compound, system, theory, Bader effective charge of an individual Hf atom at a distance of 4.4 Å from the defect center [e], Bader effective charge of an individual O atom at a distance of 5.8 Å from the defect center [e]
baddeleyite-type HfO2, "substitutional Ba impurity at the Hf site neighboring a substitutional Nb impurity at the Hf site, defect charge of -1", r²SCAN, 2.64, -1.28